{"compound": "mono-H-terminated Si(111), one H per top-layer Si", "system": "etch step (*Si)3SiH + HCl(g) → (*Si)2SiHCl + *SiH (HCl breaking the Si-Si back bond), A = 1.15 nm² per surface cell", "method": "r2SCAN+rVV10", "remark": "this method missed its lab check on barriers", "activation energy from the adsorbed state [eV]": 1.73, "TS energy relative to separated reactants [eV]": 1.61, "reverse activation barrier, E_a,rev [eV]": 1.61, "effective activation energy E_a,eff (largest uphill climb from any state to a later one) [eV]": 1.73}
{"compound": "neutral Ne atom interacting with a neutral Pd atom in vacuum", "system": "most stable electronic state found, E = 0 for the dissociated atoms", "method": "scalar-relativistic r2SCAN", "remark": "not checked against measurements", "interaction energy at a separation of 0.2 Å [eV]": 8578.5, "interaction energy at a separation of 0.25 Å [eV]": 5281.7, "interaction energy at a separation of 0.3 Å [eV]": 3444.1, "interaction energy at a separation of 0.35 Å [eV]": 2370.1, "interaction energy at a separation of 0.4 Å [eV]": 1701.4, "interaction energy at a separation of 0.45 Å [eV]": 1242.8}
{"compound": "SnO2 (P42/mnm) at a substitutional Ta doping level of 8.6×10²⁰/cm³ (3.12% of Sn positions)", "system": "periodic charge-neutral doping, pristine r2SCAN lattice constants, SOC not included", "method": "r2SCAN", "remark": "the same calculation in HSE06 missed its lab check", "rigid-band blue shift of the absorption edge of the undoped host at the same electron density [eV]": 1.279, "optical mass for the same number of electrons added to the frozen bands of the undoped host [m_0]": 0.377, "unscreened intraband plasma energy ħω_p of the dopant-free host with the Fermi level rigidly shifted to the same electron density [eV]": 1.78}
{"compound": "Hf0.5Zr0.5O2:La,Gd (P21/c monoclinic), La on 3.12% and Gd on 3.12% of cation sites, compensating vacancies on 1.56% of O sites", "system": "fully relaxed, single Hf15Zr15LaGdO63 SQS", "method": "r2SCAN+rVV10", "remark": "not checked against measurements", "orientationally averaged ε_∞": 4.70}